DFT results

BaSrMn$_2$O$_6$ [P6$_3$/mmc] by r2SCANh (remark: not the ground state; doubtful: it includes the strain energy of another functional's geometry) → energy of mixing from SrMnO3 and BaMnO3 in the P63/mmc structure 26.63 meV/atom